DFT results

Compound  Space group  System  Theory  Remark  Result
Rb2MgZn2Si2H10  C2/c  (111) surface  r2SCAN meta-GGA  -  E_surf 0.2 J/m^2
RbScHf2Se6  P-31m  -  r2SCAN+rVV10  -  shear modulus of elasticity 15 GPa; elastic modulus 38 GPa
(11-1)-oriented Bi3GeVMoO12 surface  Cc  -  r2SCAN meta-GGA  -  E_surf 0.5 J/m^2
La23RuO24(O2)12  Pm  -  PBE0  -  cell volume per atom 15 A^3/atom
La4Co3WO12  P21/c  -  r2SCAN+U  -  maximum local magnetic moment 2.58 Bohr magnetons; net magnetization 0.00 T; lowest energy among non-FM spin configurations, referenced to FM -47 meV per magnetic atom
ZnGaPS  R3m  -  HSE06 hybrid DFT  -  calculated E_g^dir 2.85 eV; calculated band gap in the presence of spin-orbit coupling 2.75 eV
WSbAsSe2  P312  -  optB88-vdW  -  calculated E_g^dir 0.59 eV; calculated band gap in the presence of spin-orbit coupling 0.18 eV
Mn3Fe10Au3N14  R-3m  -  r2SCAN meta-GGA  -  D_calc 7.68 g/cm^3; energy above the lowest-energy combination of other phases 107 meV atom⁻¹; cohesive energy (E_coh) 4.57 eV atom⁻¹; total DOS at the Fermi energy 0.29 per eV per atom
RaCO3  Pmmn  -  HSE06 hybrid DFT  -  calculated E_g^dir 6.79 eV
CaPd4Al  I4/mmm  -  r2SCAN meta-GGA  -  D_calc 8.44 g/cm^3; energy above the lowest-energy combination of other phases 40 meV atom⁻¹; cohesive energy (E_coh) 4.41 eV atom⁻¹; total DOS at the Fermi energy 0.41 per eV per atom
KPb7Mo8O32  P-4  -  r2SCAN meta-GGA  -  bulk elastic modulus 63 GPa
La5LuYSc3Al5SiO23N  C2  -  HSE06 hybrid DFT  -  cell volume per atom 13 A^3/atom
Sc2Fe2I  P63/mmc  -  r2SCAN meta-GGA  -  cell volume per atom 20 A^3/atom
Si2C3H6  R-3c  -  r2SCAN meta-GGA  -  total magnetic moment per atom 0.0 Bohr magnetons per atom
Gd8Ta7WO32  C2  -  r2SCAN meta-GGA  -  bulk elastic modulus 160 GPa
Sc2Hf2N  P4/mmm  -  r2SCAN meta-GGA  -  heat of formation -0.7 eV atom⁻¹
(011)-oriented Ni5Be4Si2 surface  Immm  nonmagnetic calculation  r2SCAN meta-GGA  -  E_surf 2.2 J/m^2
Cu16SnSi7O24  Pm  -  B3LYP  -  D_calc 4.31 g/cm^3
Sr2BiAlO6  P21/c  -  r2SCAN+rVV10  -  D_calc 6.78 g/cm^3; energy above the lowest-energy combination of other phases -1 meV atom⁻¹; cohesive energy (E_coh) 5.29 eV atom⁻¹
MgHf12InGe4C6  P-6  -  r2SCAN meta-GGA  -  heat of formation -0.8 eV atom⁻¹
HfSeS  F-43m  Ag(i) defect  r2SCAN+rVV10  may include the filling of a band  E_bind (single Ag interstitial) -0.19 eV
HgZn2GaAsSe3  Pmm2  -  r2SCAN+rVV10  -  total magnetic moment per atom 0.0 Bohr magnetons per atom
(001)-oriented TbYSb2 surface  P4/mmm  -  r2SCAN+rVV10  -  E_surf 0.8 J/m^2
BaHf2N3  Cmcm  -  r2SCAN meta-GGA  -  heat of formation -1.6 eV atom⁻¹